Q: What does HSE06-D3(BJ)//r²SCAN+rVV10 give for the etch step (*O)3Si(CH3) + HF(g) + HF(g) → (*O)3SiF + CH4(g) + HF(g) (HF replacing CH3, with a second HF as the proton's relay) on amorphous SiO2 with 4.1 Si-CH3 per nm² (at the Si that starts bonded to O at 1.62, O at 1.64, O at 1.67 and C at 1.85 Å, whose 1.85 Å bond breaks, 1.45 nm² cell) (remark: not checked against measurements; one patch of a glass that a learned potential made; one site of one small amorphous model)?
A: The total binding energy of the two coadsorbed reactants relative to the free molecules and surface (negative if bound) is -0.85 eV.

Task: estimate the CCSD(T)//ωB97X-D3(BJ) result for gaseous Te(tBu) (name: (tert-butyl)tellurium) (remark: not checked against measurements).
Answer: vertical IE 8.01 eV, IP_ad 7.97 eV, vertical electron affinity 1.77 eV, electron affinity E(optimized neutral) − E(optimized anion) 1.83 eV and anion vertical electron detachment energy (VEDE) 1.84 eV

Task: estimate the RPBE//rev-vdW-DF2 result for C2H2 adsorbed on the (010) surface of ScSi with mixed Sc/Si termination (lattice parameters c < a < b) (remark: the same calculation in rev-vdW-DF2 missed its lab check on binding energies; the program warned about an electronic state).
Answer: adsorption free energy in the harmonic approximation at 200 °C and 10 Pa -0.15 eV, adsorption free energy in the harmonic approximation at 300 °C and 10 Pa 0.11 eV and adsorption free energy in the harmonic approximation at 400 °C and 10 Pa 0.37 eV

Q: What does RPBE//rev-vdW-DF2 give for the reaction cyclo[C(CH3)CH2CH2CHCH]* → MeCpH* + H* on Rh(211) (MeCpH: 1-methylcyclopentadiene) (remark: not checked against measurements)?
A: The ΔE_r (each adsorbed species calculated separately) is -0.34 eV.

Task: estimate the DFT (PBEsol) result for a single Ti adatom on Ti(0001) under 1.5% of biaxial compression (remark: not checked against measurements).
Answer: surface migration energy by the hopping mechanism, easiest direction 0.096 eV

Q: What does ωB97X-D3(BJ) give for gaseous Te(SiH3)⁺ (triplet, cation of: (silyl)tellurium)?
A: The Hirshfeld charge of the tellurium atom is 0.65 e, the Hirshfeld group charge q(silyl) is 0.35 e, the integrated spin density on the Te atom (Hirshfeld partitioning) is 1.88 and the Hirshfeld-partitioned spin population of the silyl substituent is 0.12.

Task: estimate the RPBE ΔSCF on r²SCAN+rVV10 geometries result for a surface Al atom (bonded to 9 Al, and to N of the adsorbate; 0.2 Å above the adsorbate-free surface's top heavy atom; one of 2 alike) beside intact adsorbed NH2 on adsorbate-free Al (111) facet (adsorbed at an areal density of 0.91/nm²) (remark: its lab check passed, but had no case like this).
Answer: Al 2p3/2 core-level binding energy relative to E_F (calibrated against one experimental peak) 73.06 eV and XPS chemical shift of Al 2p3/2 from the substrate component 0.42 eV

Q: What does a collision-limit estimate on CCSD(T)//PBE0-D3(BJ) give for the gas-phase reaction BMe2(Me-amd) → BMe(Me-amd) + Me (Me-amd: N,N'-dimethylacetamidinato) (remark: not checked against measurements)?
A: The maximum possible log10 k∞ at 200 °C, k∞ in s⁻¹ is -18.3, the maximum possible log10 k∞ at 300 °C, k∞ in s⁻¹ is -11.8 and the maximum possible log10 k∞ at 400 °C, k∞ in s⁻¹ is -7.3.